First-principles data

[DFT-r2SCAN] Ge3Pt4Sr2Ti (P-4m2): relative change in magnetic moment per unit volumetric strain, (dM/M)/(dV/V) = 1.68, bulk modulus = 113 GPa
[DFT-r2SCAN] La2Mn2NSi2 (C2/m): relative change in magnetic moment per unit volumetric strain, (dM/M)/(dV/V) = 0.71, bulk modulus = 84.9 GPa
[DFT-r2SCAN] YCoGe (Pnma): relative change in magnetic moment per unit volumetric strain, (dM/M)/(dV/V) = 2.12, bulk modulus = 92.8 GPa
[DFT-r2SCAN] GaIrMn2 (P4/mmm): relative change in magnetic moment per unit volumetric strain, (dM/M)/(dV/V) = 0.66, bulk modulus = 156 GPa
[DFT-r2SCAN] CrPZr (P4/nmm): relative change in magnetic moment per unit volumetric strain, (dM/M)/(dV/V) = 1.80, bulk modulus = 141 GPa
[DFT-r2SCAN] B6Eu (Pm-3m): relative change in magnetic moment per unit volumetric strain, (dM/M)/(dV/V) = 0.07, bulk modulus = 157 GPa; vs observed: bulk modulus = 167 GPa (200 K, from elastic constants)
[r2SCAN+U] Fe2In2O7 (Fd-3m): relative change in magnetic moment per unit volumetric strain, (dM/M)/(dV/V) = 0.27, bulk modulus = 200 GPa
[DFT-r2SCAN] Al2NiPt9 (P4/mmm): relative change in magnetic moment per unit volumetric strain, (dM/M)/(dV/V) = 1.79, bulk modulus = 246 GPa
[DFT-r2SCAN] FeGaIrV (F-43m): relative change in magnetic moment per unit volumetric strain, (dM/M)/(dV/V) = 1.61, bulk modulus = 212 GPa
[DFT-r2SCAN] RhSn2Y6 (P-62m): relative change in magnetic moment per unit volumetric strain, (dM/M)/(dV/V) = -0.23, bulk modulus = 63.4 GPa
[r2SCAN+rVV10] half-Heusler BiPtYb: relative change in magnetic moment per unit volumetric strain, (dM/M)/(dV/V) = -0.78, bulk modulus = 88.9 GPa
[DFT-r2SCAN] Mn2FeGe3 (Cmmm): relative change in magnetic moment per unit volumetric strain, (dM/M)/(dV/V) = 1.23, bulk modulus = 126 GPa